First-principles data

Within PBEsol, wurtzite AlN with Ca on 12.5% of the cation sites and Si on 12.5% of the cation sites (stress-free, one quasi-random Al36Ca6Si6N48 cell) is found to have a static permittivity perpendicular to c (at fixed strain) of 9.39 and a static permittivity along c (at fixed strain) of 10.60.
wurtzite GaN doped with 66.7% Sc on the cation sites (stress-free, one quasi-random Sc32Ga16N48 cell) was studied in r2SCAN (remark: not checked against measurements), where its static permittivity perpendicular to c (at fixed strain) equals 12.09 and its static permittivity along c (at fixed strain) equals 35.15.
Within PBEsol, Zn and Sn co-doped wurtzite AlN (8.33% and 8.33% of cation sites, respectively) (stress-free, one quasi-random Al40Zn4Sn4N48 cell) is found to have a static permittivity perpendicular to c (at fixed strain) of 9.02 and a static permittivity along c (at fixed strain) of 11.01.
Ca and Ti co-doped wurtzite AlN (8.33% and 8.33% of cation sites, respectively) ((0001) film at -3% biaxial strain, one quasi-random Al40Ca4Ti4N48 cell) was studied in PBEsol (remark: not checked against measurements), where its static permittivity perpendicular to c (at fixed strain) equals 9.26 and its static permittivity along c (at fixed strain) equals 11.57.
Y-substituted wurtzite AlN (16.7% of all cation sites) with neighboring c-plane cation layers filled one by one (stress-free, Al40Y8N48 cell) was studied in HSE06, where its static permittivity perpendicular to c (at fixed strain) equals 9.41 and its static permittivity along c (at fixed strain) equals 10.01.
Mg and Si co-doped wurtzite AlN (16.7% and 16.7% of cation sites, respectively) ((0001) film at -3% biaxial strain, one quasi-random Al32Mg8Si8N48 cell) was studied in PBEsol (remark: not checked against measurements), where its static permittivity perpendicular to c (at fixed strain) equals 8.18 and its static permittivity along c (at fixed strain) equals 9.57.
Within LDA, Sr and Hf co-doped wurtzite AlN (25% and 25% of cation sites, respectively) (stress-free, one quasi-random Al24Sr12Hf12N48 cell) is found to have a static permittivity perpendicular to c (at fixed strain) of 12.63 and a static permittivity along c (at fixed strain) of 15.63.
Zn and Ti co-doped wurtzite AlN (8.33% and 8.33% of cation sites, respectively) ((0001) film at +1% biaxial strain, one quasi-random Al40Zn4Ti4N48 cell) was studied in r2SCAN (remark: not checked against measurements), where its static permittivity perpendicular to c (at fixed strain) equals 8.98 and its static permittivity along c (at fixed strain) equals 11.89.
Within LDA, wurtzite GaN doped with 8.33% Sc on the cation sites ((0001) film at +1% biaxial strain, one quasi-random Ga44Sc4N48 cell) (remark: not checked against measurements) is found to have a static permittivity perpendicular to c (at fixed strain) of 10.31 and a static permittivity along c (at fixed strain) of 11.55.
Within LDA, wurtzite AlN with Mg on 16.7% of the cation sites and Ti on 16.7% of the cation sites ((0001) film at -2% biaxial strain, one quasi-random Al32Mg8Ti8N48 cell) (remark: not checked against measurements) is found to have a static permittivity perpendicular to c (at fixed strain) of 9.54 and a static permittivity along c (at fixed strain) of 11.47.
Within HSE06, wurtzite Al0.75Sc0.25N doped with 8.33% In on the cation sites (stress-free, one quasi-random Al32Sc12In4N48 cell) is found to have a static permittivity perpendicular to c (at fixed strain) of 9.16 and a static permittivity along c (at fixed strain) of 11.93.
Within r²SCAN+rVV10, wurtzite AlN doped with 25% Sb on the cation sites (stress-free, one quasi-random Al36Sb12N48 cell) is found to have a static permittivity perpendicular to c (at fixed strain) of 19.34 and a static permittivity along c (at fixed strain) of 18.45.
Ca and Si co-doped wurtzite GaN (12.5% and 12.5% of cation sites, respectively) (stress-free, one quasi-random Ga36Ca6Si6N48 cell) was studied in HSE06 (remark: not checked against measurements), where its static permittivity perpendicular to c (at fixed strain) equals 10.19 and its static permittivity along c (at fixed strain) equals 10.84.
wurtzite-structure Al0.67Sc0.33N with 12.5% anion-site occupancy by oxygen and 4.17% charge-compensating metal-site vacancies (stress-free, one quasi-random Al30Sc16N42O6 cell) was studied in HSE06, where its static permittivity perpendicular to c (at fixed strain) equals 8.86 and its static permittivity along c (at fixed strain) equals 12.73.
wurtzite GaN doped with 16.7% Lu on the cation sites ((0001) film at -1% biaxial strain, one quasi-random Ga40Lu8N48 cell) was studied in LDA (remark: not checked against measurements), where its static permittivity perpendicular to c (at fixed strain) equals 10.07 and its static permittivity along c (at fixed strain) equals 11.55.
Within r²SCAN+rVV10, wurtzite Ga0.75Sc0.25N with B on 12.5% of the cation sites (stress-free, one quasi-random Ga30Sc12B6N48 cell) (remark: not checked against measurements) is found to have a static permittivity perpendicular to c (at fixed strain) of 12.06 and a static permittivity along c (at fixed strain) of 14.31.
Within PBEsol, wurtzite AlN with In on 8.33% of the cation sites and La on 8.33% of the cation sites (stress-free, one quasi-random Al40In4La4N48 cell) is found to have a static permittivity perpendicular to c (at fixed strain) of 10.46 and a static permittivity along c (at fixed strain) of 12.23.
hexagonal wurtzite ZnO ((0001) film at -2% biaxial strain) was studied in LDA (remark: not checked against measurements), where its static permittivity perpendicular to c (at fixed strain) equals 9.14 and its static permittivity along c (at fixed strain) equals 9.73.
wurtzite Al0.67Sc0.33N doped with 8.33% B on the cation sites ((0001) film at -1% biaxial strain, one quasi-random Al28Sc16B4N48 cell) was studied in r2SCAN (remark: not checked against measurements), where its static permittivity perpendicular to c (at fixed strain) equals 10.04 and its static permittivity along c (at fixed strain) equals 15.35.
Zr-doped wurtzite Zn0.67Mg0.33O with Zr on 4.17% of cation sites and charge-compensating vacancies on 4.17% of cation sites (stress-free, one quasi-random Zn28Mg16Zr2O48 cell) was studied in HSE06 (remark: not checked against measurements), where its static permittivity perpendicular to c (at fixed strain) equals 7.09 and its static permittivity along c (at fixed strain) equals 10.65.
wurtzite Al0.75Sc0.25N doped with 8.33% Lu on the cation sites (stress-free, one quasi-random Al32Sc12Lu4N48 cell) was studied in PBEsol, where its static permittivity perpendicular to c (at fixed strain) equals 9.99 and its static permittivity along c (at fixed strain) equals 13.86.
Zr-doped wurtzite AlN with Zr on 6.25% of cation sites and charge-compensating vacancies on 2.08% of cation sites ((0001) film at +2% biaxial strain, one quasi-random Al44Zr3N48 cell) was studied in r2SCAN (remark: not checked against measurements), where its static permittivity perpendicular to c (at fixed strain) equals 8.72 and its static permittivity along c (at fixed strain) equals 12.11.
La-doped wurtzite Zn0.67Mg0.33O with La on 12.5% of cation sites and charge-compensating vacancies on 6.25% of cation sites (stress-free, one quasi-random Zn23Mg16La6O48 cell) was studied in LDA (remark: not checked against measurements), where its static permittivity perpendicular to c (at fixed strain) equals 10.53 and its static permittivity along c (at fixed strain) equals 12.87.
wurtzite Al0.67Sc0.33N doped with 16.7% La on the cation sites ((0001) film at -3% biaxial strain, one quasi-random Al24Sc16La8N48 cell) was studied in PBEsol (remark: not checked against measurements), where its static permittivity perpendicular to c (at fixed strain) equals 14.71 and its static permittivity along c (at fixed strain) equals 17.04.